{"formula": "orthorhombic zinc germanium nitride (010) surface", "case": "16.2-Å-thick slab", "xc": "HSE06@PBE", "conduction band minimum below the vacuum level [eV]": 4.12}
{"formula": "hafnium diselenide (001) surface", "sg": "#14", "case": "13.2-Å-thick slab", "xc": "DFT-PBE", "conduction band minimum below the vacuum level [eV]": 4.41}